{"compound": "(111)-oriented CdH2 surface", "space_group": "Fm-3m, No. 225", "system": "11.7-Å-thick slab", "method": "HSE06", "remark": "doubtful: the cells may differ in a second way, such as a distortion that only some of them made, so their differences needn't come from the stated change", "WF [eV]": 3.8}
{"compound": "HfSnS4", "space_group": "P-3m1, No. 164", "system": "neutral antisite Hf on the Sn sublattice (Hf_Sn), 24-site supercell", "method": "HSE06", "computed largest spacing between adjacent energy levels near the Fermi level [eV]": 1.231, "computed ε(lowest unoccupied) − ε(highest occupied) [eV]": 1.231}
{"compound": "β-MgCl2", "system": "Ga-on-Mg substitution (Ga_Mg), 1/9 substitution", "method": "PET-OMat-S+D3(BJ) (machine-learned potential)", "substitution energy E_sub [eV]": 3.7}
{"compound": "(11-20)-oriented 15R-ZnS surface", "system": "7.7-Å-thick slab", "method": "PBE+D3(BJ)", "ionization energy [eV]": 6.1, "lab value": "ZnS (phase not stated): ionisation energy 7.5 eV (photothreshold)"}
{"compound": "ZrCuSiP", "space_group": "P4/nmm", "system": "(100) surface, 5.3 Å film", "method": "MACE-MPA-0 (machine-learned potential)", "surface energy per unit area [J/m^2]": 1.7}
{"compound": "Ga2Al4P3Sb3", "space_group": "Pm", "method": "PBEsol", "average distance from P to its 4 nearest neighbors [Å]": 2.427}
{"compound": "GeIn2Te4", "space_group": "R3m, No. 160", "system": "2D sheet, 1 ML", "method": "LDA", "remark": "doubtful", "WF [eV]": 5.3}
{"compound": "(001)-oriented PtNi2 surface", "space_group": "P2/m, No. 10", "system": "18.8-Å-thick slab", "method": "vdW-DF-cx", "remark": "doubtful: it includes the strain energy of another functional's geometry", "surface energy per unit area [J/m^2]": 2.1}
{"compound": "(010)-oriented HfTa3 surface", "space_group": "Cmmm, No. 65", "system": "7.1-Å-thick slab", "method": "LDA", "WF [eV]": 4.8}
{"compound": "TiW4", "space_group": "R-3m", "system": "(0001) surface, 9.2 Å film", "method": "PBEsol", "remark": "doubtful: it includes the strain energy of another functional's geometry", "surface energy per unit area [J/m^2]": 3.5}
{"compound": "AgNO2", "space_group": "Imm2", "system": "sheet, 1 layer", "method": "LDA", "cleaving energy [J/m^2]": 0.8}
{"compound": "(010)-oriented YInScAlN4 surface", "space_group": "Cm, No. 8", "system": "7.0-Å-thick slab", "method": "PBE", "ionization energy [eV]": 4.2}
{"compound": "Co3Mn", "space_group": "Pm-3m, No. 221", "method": "PBEsol", "remark": "doubtful", "atomic volume [A^3/atom]": 10}
{"compound": "LiGaTe2", "space_group": "R3m", "system": "Ti substituting for Ga, 1 in 7", "method": "PBEsol", "near-Fermi-level density of states (DOS, window half-width ≈ 0.4 eV) [states/eV per atom]": 0.175, "spin polarisation in the vicinity of the Fermi level [%]": 37.01, "total spin magnetic moment of the cell [μ_B]": 0.905, "largest local magnetic moment (spin contribution) [μ_B]": 0.494}
{"compound": "(100)-oriented ordered Mg0.2Hg0.8Te surface", "space_group": "I-4m2, No. 119", "system": "4.6-Å-thick slab", "method": "PBEsol", "ionization energy [eV]": 5.2}
{"compound": "(11-20)-oriented ordered Cd0.5Zn0.5S0.5Se0.5 surface", "space_group": "R3m, No. 160", "system": "6.0-Å-thick slab", "method": "PBE+D3(BJ)", "ionization energy [eV]": 5.8}
{"compound": "Hf3Zr3CN5", "space_group": "P2/m", "system": "neutral N vacancy (site 3 of 3), 24-atom cell", "method": "PBE", "near-Fermi-level density of states (DOS, window half-width ≈ 0.4 eV) [states/eV per atom]": 0.297}
{"compound": "GaAlAsSb", "space_group": "P3m1", "method": "r2SCAN+D3(BJ)", "computed band gap [eV]": 0.7}
{"compound": "ScSi2TaO8", "space_group": "I-4m2, No. 119", "system": "Al-on-Si substitution (Al_Si) (site 1 of 2), with 25% aluminum", "method": "PBE", "computed largest spacing between adjacent energy levels near the Fermi level [eV]": 3.368, "computed ε(lowest unoccupied) − ε(highest occupied) [eV]": 0.000}
{"compound": "TiO2-II", "space_group": "Pbcn", "system": "(001) surface, 12.2 Å film", "method": "MACE-MPA-0 (machine-learned potential)", "surface energy per unit area [J/m^2]": 0.8, "lab value": "TiO2 (rutile, P42/mnm): mean surface energy 2.2 J/m² (anhydrous surface)"}
{"compound": "Cu2Al3", "space_group": "P-3m1", "method": "PBEsol", "near-Fermi-level density of states (DOS, window half-width ≈ 0.4 eV) [states/eV per atom]": 0.285}
{"compound": "Na4SeSO8", "space_group": "F222", "method": "r2SCAN+D3(BJ)-ATM", "mean high-frequency relative permittivity": 2.288, "direction-averaged n(0)": 1.513}
{"compound": "CuAlNCl", "space_group": "P3m1, No. 156", "method": "PBE", "unit-cell parameter a [Å]": 3.240, "lattice constant c [Å]": 6.255, "mass density [g/cm3]": 4.087, "⟨d_NN⟩ [Å]": 2.036, "separation of the closest pair of atoms [Å]": 1.896}
{"compound": "(010)-oriented ordered Sc0.5Al0.5N surface", "space_group": "C2/m, No. 12", "system": "7.6-Å-thick slab", "method": "PW91", "electron affinity (EA) [eV]": 3.2}